Ca-substituted wurtzite ZnO (16.7% cation-site substitution), zero stress, one Zn40Ca8O48 special quasirandom structure (SQS), single-domain by r2SCAN (remark: not checked against measurements) → piezoelectric constant e33 1.57 C/m², piezoelectric constant e31 -0.64 C/m², piezoelectric constant e15 -0.45 C/m², piezoelectric constant e31,f of a clamped film -1.70 C/m²